When As2Ga3InP2 in No. 8 is calculated with r2SCAN meta-GGA, the min. optical phonon freq. at Γ (imag. as negative) is 61.90 cm-1.
When CaCu2Si in No. 194 is calculated with r2SCAN meta-GGA, the lattice parameter along the a axis is 4.069 angstrom, the cell length c is 9.896 angstrom, the crystallographic density Dx is 4.569 g/cm3 and the nearest-neighbor distance averaged over all atoms is 2.519 angstrom.
We ran DD-RSH-CAM+SOC on Pb2SSeTe2Zn2 in No. 6 (lattice fixed to that of Pb2Sn2SeSTe2) (remark: doubtful: a control may not isolate what it is meant to, or may not be quite as described) and found that its calculated electronic band gap is 0.88 eV.
We ran DFT-LDA on FeNiSi2Ti in No. 119 and found that its mean density of states in a window of roughly ±0.2 eV centred on EF is 0.674 states/eV per atom.
When GaKS3SeSn in No. 1 is calculated with DFT (PBEsol), the volume per atom is 28.2 A^3/atom.
When CdPbPAs in I212121 is calculated with PET-OMAD-S (machine-learned potential), the ΔHf is 0.12 eV per atom.
When Ca4SeTe3 in Cmmm (+3% uniaxial strain along [010], other dimensions held) is calculated with r2SCAN+SOC, the calculated electronic band gap is 1.78 eV.
We ran HSE06 hybrid DFT on PdNiGe in P4/nmm (+0.75% biaxial strain in the (110) plane) and found that its calculated electronic band gap is 0.00 eV.
We ran r2SCAN meta-GGA on AgCd2InSe4 in No. 121 and found that its volume per atom is 28.5 A^3/atom.
When RhSn2 in No. 140 (ε_biax = +1% in the (110) plane) is calculated with DFT (PBEsol) (remark: without LO-TO splitting), the highest-frequency Γ mode without LO–TO splitting is 224 cm-1.
When palmierite-type Ba3Nb2O8 ((10-10)-plane biaxial strain: -3%, cell clamped out of plane) is calculated with r2SCAN meta-GGA, the strain energy Es is 21.92 meV per atom and the average in-plane stress (σxx + σyy)/2 (tensile > 0) is -7.265 GPa.
When Ge2S10Sn3 in No. 164 (ε_biax = -1.6% in the (0001) plane) is calculated with HSE06 hybrid DFT, the calculated electronic band gap is 1.44 eV.